r2SCAN meta-GGA gives Nd₅Mg₄₁ intermetallic (space group I4/m) an atomic volume of 24.2 Å3/atom. r2SCAN meta-GGA gives YPd₄ intermetallic (space group Imma) an atomic volume of 17.0 Å3/atom. r2SCAN meta-GGA predicts that Dy₂RhSi₃ (dysprosium rhodium silicide) (space group P6₃/mmc) has an atomic volume of 18.9 Å3/atom. r2SCAN+U+rVV10 gives KDyVCl6 (space group P-31c) an atomic volume of 28.3 Å3/atom. r2SCAN meta-GGA predicts that Ga₂Ir₂FeTi₂Mg (space group P4̄m2) has an atomic volume of 14.4 Å3/atom. r2SCAN meta-GGA gives NaCuMnSe₃ (sodium copper manganese selenide) (space group P2₁/m) an atomic volume of 20.8 Å3/atom. r2SCAN meta-GGA gives Ti4Ni3Ga (space group R-3m) an atomic volume of 14.0 Å3/atom. r2SCAN meta-GGA predicts that Mg₈RhIr₂ intermetallic (space group Immm) has an atomic volume of 17.5 Å3/atom. r2SCAN+rVV10 gives K₂NaNpSe₄ (potassium sodium neptunium selenide) (space group P2/m) an atomic volume of 28.9 Å3/atom. r2SCAN+rVV10 gives C₁₈H₁₇N₃O (space group P2₁/m) an atomic volume of 9.4 Å3/atom. r2SCAN meta-GGA gives Hf₃Zr₂Sn₂ intermetallic (space group C2/m) an atomic volume of 22.1 Å3/atom. r2SCAN meta-GGA predicts that RaAgO₂ (radium silver oxide) (space group P4/mmm) has an atomic volume of 17.9 Å3/atom. r2SCAN meta-GGA predicts that Cu₃SnP₇ (copper tin phosphide) (space group P2₁/m) has an atomic volume of 17.6 Å3/atom. r2SCAN meta-GGA gives Sc3O2N (space group Immm) an atomic volume of 11.1 Å3/atom. r2SCAN meta-GGA gives YRh₃Sn₂ intermetallic (space group P6/mmm) an atomic volume of 19.3 Å3/atom. r2SCAN meta-GGA gives NiPd3Ge4 (space group Pm) an atomic volume of 15.4 Å3/atom. r2SCAN meta-GGA predicts that KCoTiS₃ (potassium cobalt titanium sulfide) (space group P2₁/m) has an atomic volume of 20.6 Å3/atom. r2SCAN meta-GGA predicts that Zr₅Fe intermetallic (space group C2/m) has an atomic volume of 21.1 Å3/atom. r2SCAN meta-GGA predicts that Ti₂PdSn intermetallic (space group I4/mmm) has an atomic volume of 17.2 Å3/atom. r2SCAN meta-GGA gives Sc₃Li₃GeS₈ (space group R3̄m) an atomic volume of 18.8 Å3/atom. r2SCAN meta-GGA gives La₂Cu₃GaSn₄ intermetallic (space group P4̄m2) an atomic volume of 22.1 Å3/atom. r2SCAN meta-GGA predicts that Ti₂Np₂O₅S₂ (space group I4/mmm) has an atomic volume of 15.6 Å3/atom. r2SCAN meta-GGA gives ZrFe₃Co₃Ga₆ intermetallic (space group P1̄) an atomic volume of 13.6 Å3/atom. r2SCAN+U gives Cu2FeAlO4 (space group P-3m1) an atomic volume of 10.6 Å3/atom.